Simulation summary

Crystal & System & Functional & Remark & Result \\
\hline
Mg-decorated Σ9 (114)[1$\bar{1}$0] symmetric tilt grain boundary in bcc W & on W sites, solute coverage 2.35 atoms/nm² & PBEsol + Landauer transport & the same calculation in r2SCAN missed its lab check on pure metals' clean boundaries; the functionals differ widely on the added resistance; may not be converged & ΔRA relative to the clean boundary 0.1 fΩ m²; specific resistance (resistance × area) 1.32 fΩ m²; ⟨R⟩, average electron reflection probability 55.7 %; Landauer conductance per unit area 0.4215 ×10¹⁵ S/m² \\
reaction Zr(CH3)* + H* → Zr* + CH4* on Si-terminated ZrSi2(021) (axes c < a < b) & - & r2SCAN+rVV10//rev-vdW-DF2 & the same calculation in rev-vdW-DF2 missed its lab check; only an estimate, as no saddle converged & reaction barrier referenced to the separately adsorbed reactants 1.03 eV \\